Calculated properties

Ti3Rh2NiGaAl2 (space group Amm2) by r2SCAN+rVV10 -> density of states within about 0.4 eV of the Fermi level 0.467 states/eV per atom